First-principles data

[r2SCAN] C40 VSi2, (11-20) slab, 5.3-Å-thick slab: mean nearest-neighbour (NN) spacing = 2.446 Å, z_max − z_min of the slab's atomic positions = 4.403 Å, smallest interatomic separation = 2.395 Å
[PET-OMat-S (machine-learned potential)] ordered Cd0.4Zn0.6Te0.2S0.2Se0.6 (Pm): arithmetic mean of the Voigt and Reuss shear moduli = 20.62 GPa, E_VRH = 54.16 GPa, highest Γ-point phonon frequency of the simulation cell = 279.0 1/cm, mixing energy relative to Cd2Zn3S2Se3 and Cd2Zn3Te2Se3 in the R3m structure = 2.503 meV per atom, Voigt-Reuss-Hill Poisson ratio ν_VRH = 0.313, longitudinal wave velocity of the polycrystalline aggregate = 3.845 km/s
[MACE-MPA-0 (machine-learned potential)] WSnS3Se (Imm2): formation energy = -0.45 eV atom⁻¹
[r²SCAN+rVV10] HfCrCN (Cm), vanadium-for-Cr substitution, 1 of 8 replaced (remark: doubtful: the moment doesn't fit the electron count, so bands are partly filled on this k-mesh): net spin magnetisation per cell = 1.188 Bohr magnetons, maximum spin magnetic moment on a single atom = 2.387 Bohr magnetons
[vdW-DF3-opt1] AlBa (R-3m), Si-for-Al substitution (SiAl), 1 of 14 replaced (remark: doubtful: it includes the strain energy of another functional's geometry): ΔE_sub = -0.63 eV
[MS1] AuNaS2O8 (P21/c), neutral native S interstitial (S_{i}), 48-atom cell, chemical potentials of the pure elements (remark: doubtful: it includes the strain energy of another functional's geometry): formation energy = 1.85 eV
[optB88-vdW] ordered Cd0.8Hg0.2O (C2/m): density of states within about 0.4 eV of the Fermi energy = 0.345 states/eV per atom
[PBEsol+DMFT] Ni3Pd3Co4 (P3m1): largest local d moment surviving at long times in the paramagnet = 1.464 Bohr magnetons, max. d-shell μ_inst = 1.843 Bohr magnetons
[HSE06] ordered KTa0.5Nb0.5O3 (Imm2): cell volume per atom = 12.8 Å³ per atom
[r²SCAN+D3(BJ)] TiCl3 (C2/c), sheet, 2 monolayers: mean nearest-neighbour (NN) spacing = 2.413 Å, thickness t measured between outermost atomic centres = 8.649 Å, average interlayer spacing = 5.852 Å
[r2SCAN] CuPd2V (P4/mmm), (110) slab, 7.7-Å-thick slab: workfunction = 4.58 eV
[LDA] SnSi6C (P3m1) (remark: doubtful: the k-mesh, or the interpolation on it, may be too coarse): density of states within about 0.4 eV of the Fermi energy = 0.153 states/eV per atom
[PET-OMat-S (machine-learned potential)] CdPb2Se3 (P-3m1): arithmetic mean of the Voigt and Reuss shear moduli = 18.21 GPa, E_VRH = 48.68 GPa, second-order elastic constant C11 = 70.16 GPa, second-order elastic constant C12 = 38.80 GPa, second-order elastic constant C13 = 39.12 GPa, second-order elastic constant C33 = 72.99 GPa
[PBEsol] PdIrHf2, (001) film, roughly 9 angstroms thick, using the ordered phase's crystallographic axes, outermost iridium atoms replaced by nickel: density of states within about 0.2 eV of the Fermi energy = 0.897 states/eV per atom
[SOGGA] CdBi2 (I4122), In substituting for Cd, 1 in 8: density of states within about 0.4 eV of the Fermi energy = 0.203 states/eV per atom
[optB88-vdW] BaIrPtGa2 (P4/nmm), (100) surface, 6.6 Å film (remark: doubtful): density of states within about 0.2 eV of the Fermi energy = 0.474 states/eV per atom